At the SevenNet-l3i5 (machine-learned potential) level, Ni2Au in P-3m1 shows a formation energy of 0.21 eV/atom.
According to SG4, MgTiIrZn in F-43m has a volume of 14.9 Å³/atom.